DFT results

Within rev-vdW-DF2, Ti(cyclo[CCHCHCHCH]) adsorbed on Al-terminated γ-TiAl(110) is found to have a net Bader charge of the adsorbate of -0.29 e, a ΔΦ_ads at an area of 1.37 nm² per adsorbate of -0.10 eV and a largest harmonic frequency of the adsorbed species of 3129 1/cm.
Ti(CH3C(CH2)CH3)F3* on Al-terminated Al3Ti(110) was studied in rev-vdW-DF2, where its net Bader charge of the adsorbate equals -2.58 e, its ΔΦ_ads at an area of 1.4 nm² per adsorbate equals 0.01 eV and its largest harmonic frequency of the adsorbed species equals 2990 1/cm.
Within rev-vdW-DF2, Ru(cyclo[CCHCHCHCHCH]) on the Ru(0001) surface is found to have a net Bader charge of the adsorbate of -0.43 e, a ΔΦ_ads at an area of 1.02 nm² per adsorbate of -1.03 eV and a largest harmonic frequency of the adsorbed species of 3063 1/cm.
adsorbed HfF4 on amorphous Al2O3 at an OH coverage of 7.2 groups per nm² (non-dissociative adsorption, θ = 0.90 nm⁻²) was studied in r2SCAN+rVV10 (remark: one small patch, and a learned potential made the glass; the surface is metastable, as it has a lower form; a bond of the surface opens), where its net Bader charge of the adsorbate equals -0.22 e and its vacuum level shift upon adsorption equals 1.14 eV.
Within rev-vdW-DF2, COH adsorbed on Si-terminated tetragonal MoSi2(112) is found to have a net Bader charge of the adsorbate of -1.50 e, a ΔΦ_ads at an area of 1.24 nm² per adsorbate of -0.02 eV and a largest harmonic frequency of the adsorbed species of 3585 1/cm.
EtOH adsorbed on fluorinated monoclinic ZrO2(-111), with 18.0 F per nm² (coverage 0.75 per nm², intact) was studied in r2SCAN+rVV10 (remark: the surface is metastable, as it has a lower form; a bond of the surface opens), where its net Bader charge of the adsorbate equals 0.10 e and its vacuum level shift upon adsorption equals -0.59 eV.
adsorbed CoF on Si-terminated CoSi2(111) was studied in rev-vdW-DF2 (remark: some starts fell apart, so it may be short-lived), where its net Bader charge of the adsorbate equals -0.26 e, its ΔΦ_ads at an area of 1.12 nm² per adsorbate equals 0.57 eV and its largest harmonic frequency of the adsorbed species equals 605 1/cm.
Within r2SCAN+rVV10, H2S/hydroxylated m-HfO2(001), bridging OH density 7.6 nm⁻² (non-dissociative adsorption, θ = 0.95 nm⁻²) is found to have a net Bader charge of the adsorbate of 0.05 e and a vacuum level shift upon adsorption of -0.18 eV.
Within r2SCAN+rVV10, CHF3 on a single free h-BN sheet (non-dissociative adsorption, θ = 0.74 nm⁻²) is found to have a net Bader charge of the adsorbate of -0.02 e and a vacuum level shift upon adsorption of 0.24 eV.
Within r2SCAN+rVV10, Si2Cl6 adsorbate on a fluorinated wurtzite-type ZnO(10-10) slab, 11.9 F atoms/nm² (non-dissociative adsorption, θ = 0.75 nm⁻²) (remark: the surface is metastable, as it has a lower form; at best metastable, as a reacted form is lower in r2SCAN+rVV10) is found to have a net Bader charge of the adsorbate of 0.05 e and a vacuum level shift upon adsorption of -0.07 eV.
single-atom P adsorbate on the Co(0001) facet was studied in rev-vdW-DF2, where its net Bader charge of the adsorbate equals -0.19 e, its ΔΦ_ads at an area of 0.85 nm² per adsorbate equals 0.03 eV and its largest harmonic frequency of the adsorbed species equals 338 1/cm.
Within rev-vdW-DF2, the Ir(C2H4)(acac) surface species on the (211) facet of Ir (acac: acetylacetonate) is found to have a net Bader charge of the adsorbate of -0.39 e, a ΔΦ_ads at an area of 1.82 nm² per adsorbate of -0.70 eV and a largest harmonic frequency of the adsorbed species of 3047 1/cm.
SiCl2N(CH3)2 adsorbed on Si/Ti-terminated C54-TiSi2(131) (axes a < b < c) was studied in rev-vdW-DF2 (remark: some starts fell apart, so it may be short-lived), where its net Bader charge of the adsorbate equals -0.70 e, its ΔΦ_ads at an area of 1.11 nm² per adsorbate equals 0.01 eV and its largest harmonic frequency of the adsorbed species equals 3056 1/cm.
dmap adsorbed on Al-terminated θ-CuAl2(001) precovered with 10.9 O per nm² (1.46 nm² cell, dmap: 1-dimethylamino-2-propoxide) was studied in rev-vdW-DF2 (remark: the surface itself rearranges; the layer rearranges into a lower form than its reference; the layer has a lower arrangement that the search missed; may include a further rebuilding of the surface), where its net Bader charge of the adsorbate equals -0.87 e, its ΔΦ (after minus before adsorption) equals -1.25 eV and its largest harmonic frequency of the adsorbed species equals 3073 1/cm.
Al(N(CH3)2)3F adsorbed on Al/Rh-terminated RhAl(110) was studied in rev-vdW-DF2, where its net Bader charge of the adsorbate equals -0.82 e, its ΔΦ_ads at an area of 1.77 nm² per adsorbate equals -0.54 eV and its largest harmonic frequency of the adsorbed species equals 3076 1/cm.
CH2CH* on the N-terminated ε-TaN(10-11) surface was studied in rev-vdW-DF2, where its net Bader charge of the adsorbate equals -1.20 e, its ΔΦ_ads at an area of 1.12 nm² per adsorbate equals -0.14 eV and its largest harmonic frequency of the adsorbed species equals 2961 1/cm.
Within r2SCAN+rVV10, Ni(acac)2 adsorbed on α-cristobalite SiO2(101) with 4.9 single silanols per nm² (non-dissociative adsorption, θ = 0.61 nm⁻²) is found to have a net Bader charge of the adsorbate of 0.10 e and a vacuum level shift upon adsorption of -0.73 eV.
Within r2SCAN+rVV10, H2Se adsorbed on monolayer MoS2 (freestanding) (non-dissociative adsorption, θ = 0.72 nm⁻²) is found to have a net Bader charge of the adsorbate of 0.00 e and a vacuum level shift upon adsorption of -0.05 eV.
Si2H6 adsorbed on a freestanding graphene sheet (non-dissociative adsorption, θ = 0.77 nm⁻²) was studied in r2SCAN+rVV10 (remark: some Bader basins are ill defined), where its net Bader charge of the adsorbate equals 0.00 e.
Within r2SCAN+rVV10, B2H6/(2×1)-O/Mo(110) with half a monolayer of threefold-site O (non-dissociative adsorption, θ = 0.89 nm⁻²) (remark: at best metastable, as a reacted form is lower in r2SCAN+rVV10) is found to have a net Bader charge of the adsorbate of 0.03 e and a change in surface work function due to the adsorbate of -0.44 eV.
Within r2SCAN+rVV10, the clean Pd(111) surface with adsorbed CH3CO2H (non-dissociative adsorption, θ = 0.95 nm⁻²) is found to have a net Bader charge of the adsorbate of 0.02 e and a change in surface work function due to the adsorbate of -0.93 eV.
Within r2SCAN+rVV10, HF/H:4H-SiC(0001), with each top-layer Si bonded to a single H (non-dissociative adsorption, θ = 1.02 nm⁻²) is found to have a net Bader charge of the adsorbate of -0.03 e and a vacuum level shift upon adsorption of 0.55 eV.
CHCHCHCHCH adsorbed on Si-terminated PtSi(011) (axes b < a < c) was studied in rev-vdW-DF2, where its net Bader charge of the adsorbate equals -1.45 e, its ΔΦ_ads at an area of 1.58 nm² per adsorbate equals -0.34 eV and its largest harmonic frequency of the adsorbed species equals 3036 1/cm.
atomic O adsorbed on Sc/Si-terminated ScSi(010) (axes c < a < b) was studied in rev-vdW-DF2 (remark: the program warned about an electronic state), where its net Bader charge of the adsorbate equals -1.22 e, its ΔΦ_ads at an area of 1.16 nm² per adsorbate equals 0.41 eV and its largest harmonic frequency of the adsorbed species equals 492 1/cm.
CHNH on Cu(111) was studied in rev-vdW-DF2, where its net Bader charge of the adsorbate equals -0.40 e, its ΔΦ_ads at an area of 0.9 nm² per adsorbate equals -0.73 eV and its largest harmonic frequency of the adsorbed species equals 3287 1/cm.
H2 on the unpassivated (111) face of bixbyite-phase Y2O3 (non-dissociative adsorption, θ = 0.52 nm⁻²) was studied in r2SCAN+rVV10, where its net Bader charge of the adsorbate equals -0.01 e and its vacuum level shift upon adsorption equals -0.03 eV.
Within rev-vdW-DF2, Cl-precovered Rh(111) (6.0 Cl per nm²) with adsorbed HCOOH (periodic surface cell of 1.01 square nanometres) is found to have a net Bader charge of the adsorbate of 0.02 e, a ΔΦ (after minus before adsorption) of -0.45 eV and a largest harmonic frequency of the adsorbed species of 3029 1/cm.
Within r2SCAN+rVV10, H2S on an otherwise clean W(110) surface (non-dissociative adsorption, θ = 0.88 nm⁻²) (remark: at best metastable, as a reacted form is lower in r2SCAN+rVV10) is found to have a net Bader charge of the adsorbate of -0.22 e and a change in surface work function due to the adsorbate of -0.67 eV.
Within r2SCAN+rVV10, the SiCl4/Ge(100) adsorption system, bare p(2×2) substrate with buckled dimers (non-dissociative adsorption, θ = 0.78 nm⁻²) (remark: at best metastable, as a reacted form is lower in r2SCAN+rVV10) is found to have a net Bader charge of the adsorbate of -0.04 e and a vacuum level shift upon adsorption of -0.19 eV.
Within r2SCAN+rVV10, Ta(NtBu)(NEt2)3 adsorbed on Si(100)-(2×1), with one H on each dimer atom (non-dissociative adsorption, θ = 0.42 nm⁻²) is found to have a net Bader charge of the adsorbate of -0.02 e and a vacuum level shift upon adsorption of -0.16 eV.
Within rev-vdW-DF2, CH3NHCH2CH2 adsorbed on the Ni/Si-terminated NiSi(111) surface is found to have a net Bader charge of the adsorbate of -0.67 e, a ΔΦ_ads at an area of 1.16 nm² per adsorbate of -1.13 eV and a largest harmonic frequency of the adsorbed species of 3250 1/cm.
ZnEt2 adsorbed on bare rutile SnO2(110) (non-dissociative adsorption, θ = 0.78 nm⁻²) was studied in r2SCAN+rVV10 (remark: the gap nearly closes, so it's sensitive to the cell and method; at best metastable, as a reacted form is lower in r2SCAN+rVV10), where its net Bader charge of the adsorbate equals 0.76 e, its vacuum level shift upon adsorption equals -1.56 eV and its magnitude of the net Hirshfeld spin moment on the adsorbate equals 0.96 μ_B.